| compound | space group | system | functional | remark | result |
|---|---|---|---|---|---|
| BaLa2ZnS5 | I4/mcm | - | r²SCAN | - | bulk modulus 63 GPa |
| In4Te2S | Pnnm | - | HSE | - | calculated min. direct gap 0.33 eV |
| tantalum disulphide | P6_3/mmc | - | r²SCAN | - | bulk modulus 40 GPa |
| SrCdO2 | R-3m | temperature: 600, bands: hse06, carriers: holes, doping: 21 | strained cells' stresses (r²SCAN) | - | AMSET input longitudinal modulus 173 GPa |
| MgNb4N4 | R-3m | - | r²SCAN | - | theoretical density 7.26 g/cm³; energy relative to competing phases 111 meV atom⁻¹; cohesion energy 6.34 eV per atom; DOS(EF) 0.15 per eV per atom |
| Tb4YN3 | P6_3/mmc | - | r²SCAN | 4f moments left out | net magnetization 0.00 μB per atom |
| AgGeAsSe3 | Cc | (111) slab | r²SCAN | - | γ_surf 0.30 J/m^2 |
| Mo4O7F | P1 | - | r²SCAN | - | theoretical density 6.34 g/cm³; energy relative to competing phases 19 meV atom⁻¹; cohesion energy 5.72 eV per atom; DOS(EF) 0.20 per eV per atom |
| BaLaC4 | I41/amd | - | r²SCAN | - | net magnetization 0.00 μB per atom |
| HfVO3 | Pnma | - | r²SCAN+U | without scattering by spins | κL along a at 300 K (BTE, r2SCAN+U) 7.32 W/mK; b-axis lattice thermal conductivity κl at T = 300 K from Boltzmann transport theory at the r²SCAN+U level 2.74 W/mK; phonon thermal conductivity in the c direction at 300 K from the BTE with r2SCAN+U force constants 5.80 W/mK; maximum directional κL at 300 K from the r2SCAN+U phonon Boltzmann transport equation 7.32 W/mK; κl,avg (300 K, isotopically pure, BTE, r²SCAN+U) 5.32 W/mK |
| Ta3Ru2 | R-3m | spin-orbit: if heavy | the Boltzmann equation for a metal (r²SCAN, scaled by Ziman's formula, with PBEsol's spin-orbit correction) | - | phonon contribution to the resistivity at 77 K from Ziman's formula with the r2SCAN functional and any spin-orbit coupling (SOC) correction 20.77 μΩ cm |
| Ag2ZnO2 | C2/c | - | r²SCAN | - | r2SCAN-BTE κl ∥ a at 300 K 2.58 W/mK; lattice thermal conductivity along the b axis at 300 K (BTE, r2SCAN) 1.56 W/mK; r2SCAN BTE lattice thermal conductivity along c at 300 K 4.21 W/mK; MFP below which phonons contribute 50% of κ_lat at 300 K (r²SCAN, BTE) 7.6 nm; average lattice thermal conductivity κL at 300 K without isotope scattering (Boltzmann transport equation, r2SCAN) 2.97 W/mK; Γ_4ph/Γ_total of heat-carrying phonons at 300 K (r2SCAN, BTE) 23.0 % |
| Ho2Te3 | Fddd | - | r²SCAN+rVV10 | - | theoretical density 7.00 g/cm³; energy relative to competing phases -98 meV atom⁻¹ |
| Y7ZrW4N16 | Pm | (12-1) slab | r²SCAN | - | γ_surf 1.29 J/m^2 |
| CaIn5Pb2 | P4/mmm | (112) slab | r²SCAN | - | γ_surf 0.39 J/m^2 |
| ZrSn3O8 | Pmmm | temperature: 300 | HSE | - | lattice thermal conductivity along the c axis at 300 K (BTE, HSE06) 44.51 W/mK |